* wurtzite ZnO (No. 186), Li–Li complex (Li_Zn–Li_Zn), most stable configuration of each charge state: HSEsol (remark: not checked against measurements) V_rel (q = 0) 2.3 Å3, formation energy sensitivity to equibiaxial tensile strain in the (001) plane for the defect with charge 0, ∂E_form/∂ε -15 meV/%, dE_f/dε for uniaxial stress ∥ [100] (ε > 0 in tension, q = 0, min. over orientations) -33 meV/%, dE_f/dε for uniaxial stress ∥ [100] (ε > 0 in tension, q = 0, max. over orientations) 40 meV/%
* the reaction SiH2I2* → SiHI2* + H* on Ni-terminated δ-Ni2Si(100) (axes b < a < c) precovered with 13.4 Si per nm², 1.05 nm² cell: harmonic transition-state theory on RPBE//rev-vdW-DF2 (remark: the surface itself rearranges; the reactant is unbound in this method, so this means little) 200 °C forward rate constant, log10(k/s⁻¹) 8.6, 300 °C forward rate constant, log10(k/s⁻¹) 9.3, 400 °C forward rate constant, log10(k/s⁻¹) 9.8
* (101) surface of α-cristobalite SiO2 with a single-silanol density of 4.9 nm⁻², etch step (*O)2SiF2 + HCl(g) + NH3(g) → (*O)SiClF2 + *OH + NH3(g) (HCl breaking the Si-O back bond, with NH3 as the proton's relay; once the site has reacted with 1 HF), cell area 1.63 nm²: r2SCAN+rVV10 (remark: the saddle covers only a later part of the step) ZPE correction to the transition-state energy relative to the separated reactants 0.19 eV
* aqueous cleavage of the Si-Si bond of SiF3-SiH2PH2 (a cluster model of phosphorus-doped silicon) by F⁻, with 3 extra explicit water molecules and 1 M etchant, via an associative route: B3LYP-D4/C-PCM (remark: this method missed its lab check) free energy difference at 25 °C between the two points that fix the ωB97M-V barrier (upper minus lower) 87.7 kJ mol⁻¹
* 2H-AlN, Ca–Ti complex (Ca_Al–Ti_Al), charge -1, spin 1/2, about Cs symmetry, nucleus: Al with 4 N at 1.83 to 1.90 Å, 3.1 Å from the atom with the most spin, mean of 2 alike: hybrid DFT (HSE06) ²⁷Al nuclear quadrupole coupling constant (NQCC) -4.50 MHz, η_EFG 0.82, Voronoi spin population of the atom 0.004 electrons, Ns↑ − Ns↓ in the atom's PAW sphere 0.002 electrons, p-projected spin magnetization within the atom's PAW sphere 0.001 electrons, d-orbital spin population in the atom's PAW sphere 0.001 electrons
* reaction of adsorbed RhCl(CO)2 with adsorbed hydrogen to form adsorbed Rh(CO)2 and adsorbed HCl on Al/Rh-terminated RhAl(110) carrying 11.9 preadsorbed H atoms per nm², supercell area of 1.01 nm²: rev-vdW-DF2 dTS(Rh-Cl), breaking bond 2.62 Å, forming Cl-H bond distance at the TS 1.77 Å, ν‡ (magnitude of the imaginary frequency, fixed slab) 558 cm-1, net atomic Bader charges summed over the adsorbate in the transition state -1.09 e, zero-point energy contribution to the forward activation barrier -0.06 eV
* substrate-free ZrO2 film with a thickness of 8 cation layers, cut parallel to the (011) plane of the polar Pca21 crystal, polar c axis, 3 NH substituting for O per face in a 38 Å² surface cell: PBEsol on r2SCAN+rVV10 geometries (remark: not checked against measurements; sensitive to the arrangement of H) ΔE_vac (P+ surface minus P− surface) -0.39 eV
* a-In–Ga–Zn–O with cation ratio In:Ga:Zn = 4:1:1, nearest metal to an H on metal at an O vacancy holding one H (charge +1): HSE06 ΔSCF on r2SCAN geometries (remark: not checked against measurements; a learned potential made the glass; some sites include a lasting rearrangement of the glass) In 3d ΔBE spread (1σ over the 14 selected sites that are In) 0.16 eV
* interstitial Rh in amorphous La2Si2O7, defect charge +1, energetically preferred site of each cell, arithmetic mean over cells: DFT (r2SCAN) (remark: a learned potential made the glass) q_Bader(Rh) 0.51 e, total magnetic moment 0.0 Bohr magnetons
* bare WC(0001), ending in W, ordered monolayer of the carboxylic acid C5H10O2 (R-COOH → RCOO* + ½ H2, R = butyl), molecules packed at 5.47 per nm², 2 to a cell: BEEF-vdW on rev-vdW-DF2 geometries (remark: this kind of calculation missed its lab check; such changes were mostly too negative; a carboxylate has bent over, and binds through its carbon too) work-function modification Δϕ due to the coating -1.15 eV
* Al_Si near the interface of the SiO2-capped polar faces of Al0.25Ga0.75N, interface 2, Al0.25Ga0.75N (000-1) (N face)/amorphous SiO2, d = 1.9 Å into the SiO2, site bonded to 1 N + 3 O atoms: hybrid DFT (HSE06) (remark: one site in one model) net spin moment, q = +1 0.00 Bohr magnetons, nearest-neighbour distance of the Al atom (Al–O), q = +1 1.674 Å, q_IAO(Al), charge state +1 1.36 e
* Cu at the Σ9 (114)[1-10] symmetric tilt grain boundary in fcc Ir, 0.8 solute atoms per nm²: DFT (r2SCAN) (remark: this method missed its lab check; a lower structure may exist) E_seg at the most stable site (reference: most stable site in bulk Ir, negative = bound) -0.46 eV
* insertion reaction SiCl(CH3)3 + SiHCl → CH3SiHClSiCl(CH3)CH3 in the gas phase: PBE0-D3(BJ)//ωB97X-D3(BJ) enthalpy change from reactants to products at 298 K -203.3 kJ mol⁻¹
* gaseous SeCl(OEt), name: chloro(ethoxo)selenium: G0W0@ωB97X-D3(BJ)//ωB97X-D3(BJ) (remark: not checked against measurements) IE of occupied level 10, numbered from the top with degenerate levels merged 20.5 eV, IE of occupied level 11, numbered from the top with degenerate levels merged 21.7 eV, IE of occupied level 12, numbered from the top with degenerate levels merged 24.6 eV, IE of occupied level 13, numbered from the top with degenerate levels merged 25.9 eV, IE of occupied level 14, numbered from the top with degenerate levels merged 31.8 eV
* HfZrO4 (No. 7), La–Sc complex (La_Hf–Sc_Hf), polar orthorhombic phase, Hf and Zr in alternate (001) planes, charge -1, spin 1/2, about C1 symmetry, nucleus: O with 2 Hf at 2.05 to 2.15 Å and 1 Zr at 2.15 Å, 4.55 Å from the atom with the most spin: r2SCAN on HSE06 geometries (remark: this charge is never the stable one) ¹⁷O quadrupole coupling constant 1.32 MHz, Voronoi spin population of the atom 0.035 electrons
* CoSi2 (No. 225), substitutional Sb on the Si site (Sb_Si): DFT (r2SCAN) (remark: not checked against measurements) heat of solution of antimony (references: bulk Sb and bulk Si) 1.73 eV